Calculated properties

We ran r2SCAN on a fluorine interstitial defect (F_i) in α-Pt2Si (remark: for that concentration alone) and found that its binding energy of one added F atom is -0.03 eV.

When tetragonal ordered ZnSe0.5S0.5 [P-4m2] is calculated with HSE06+D3, the net moment is 0.00 μB/atom.

We ran HSE06 on a neutral missing oxygen atom (v_O) in orthorhombic Al2GeO5 [Pnnm] (O-rich) and found that its defect formation energy is 3.78 eV.

When MnNi4Ga3 [P4/mmm] is calculated with r2SCAN, the net moment is 0.00 μB/atom.

We ran r2SCAN on orthorhombic Ti3CSe [Cmcm] and found that its mean surface energy of the equilibrium shape is 1.51 J/m², its share of the equilibrium shape on its main form of face is 38 %, its flatness of the equilibrium shape is 1.448, its elongation of the equilibrium shape is 1.27, its sphericity of the equilibrium shape is 0.88 and its formation energy of a 5 nm particle is -0.840 eV per atom.

We ran PET-MAD, by classical dynamics on hexagonal Al5Co2 [P6_3/mmc] (temperature: 1600) and found that its mean linear thermal expansion from 300 K to 1600 K in dynamics under a universal potential is 13.0 10⁻⁶/K.

We ran r2SCAN on the hexagonal perovskite Ru2MgBa3O9(11-20) surface and found that its surface energy is 1.10 J/m2.

We ran r2SCAN on tetragonal Mg4BaGe3 [P4/mmm] and found that its energy of formation is -0.49 eV/atom.